Computed values

Task: estimate the vdW-DF-cx result for AgZn2AlS4 (I-42m).
Answer: harmonic average of the effective mass of holes over crystal directions 0.576 m0

Task: estimate the r²SCAN+D3(BJ)-ATM result for CaO$_{3}$ (#41).
Answer: V/N 11.9 Å3/atom

Task: estimate the SCAN result for Ba2AlBiO6 (Fm-3m) (remark: doubtful: it includes the strain energy of another functional's geometry).
Answer: formation enthalpy -2.48 eV per atom

Task: estimate the DFT (PBEsol) result for InPd2Ga (Cmcm).
Answer: V/N 15.8 Å3/atom

Task: estimate the DFT (PBEsol) result for GaAl$_{2}$P$_{3}$ (#156) (+1% uniaxial strain along [0001]).
Answer: minimum optical phonon frequency ω$_{min}$ at the Γ point (imaginary modes negative) 80.66 1/cm, κ$_{l}$,avg (300 K) 43.84 W m⁻¹ K⁻¹, 300 K lattice thermal conductivity (LTC) transverse to the c axis 49.60 W m⁻¹ K⁻¹, κ$_{L}$ along the c axis at 300 K 32.32 W m⁻¹ K⁻¹ and mean κ$_{lat}$ of the monoisotopic crystal at T = 300 K 44.86 W m⁻¹ K⁻¹

Task: estimate the PET-MAD-S 1.6 (machine-learned potential) result for ordered Ca$_{0.8}$Sr$_{0.2}$O (#87).
Answer: V/N 14.5 Å3/atom

Task: estimate the r2SCAN meta-GGA result for FrAgCu$_{2}$Se$_{2}$ (#12) (-2% biaxial strain in the (010) plane) (remark: without LO-TO splitting).
Answer: highest phonon wavenumber at q = 0 (without LO–TO splitting) 326 1/cm

Task: estimate the DFT (PBEsol) result for Sc4Se5S (Pm) (remark: without LO-TO splitting).
Answer: highest phonon wavenumber at q = 0 (without LO–TO splitting) 333 1/cm

Q: What does PET-MAD-S 1.6 (machine-learned potential) give for Ta$_{2}$WSi$_{6}$ (#21)?
A: The minimum optical phonon frequency ω$_{min}$ at the Γ point (imaginary modes negative) is 131.2 1/cm.

Q: What does r2SCAN meta-GGA give for GePb$_{4}$C (#8) (remark: without LO-TO splitting)?
A: The highest phonon wavenumber at q = 0 (without LO–TO splitting) is 619 1/cm.

Q: What does r2SCAN meta-GGA give for MgBiS2Br (C2/m)?
A: The low-frequency dielectric constant is 21.3.

Task: estimate the r2SCAN meta-GGA result for NaRa$_{2}$O$_{6}$Br (#225) (-1% biaxial strain in the (001) plane).
Answer: E$_{strained}$ − E$_{unstrained}$ 1.398 meV per atom and average in-plane stress (σ$_{xx}$ + σ$_{yy}$)/2 (tensile > 0) -1.552 GPa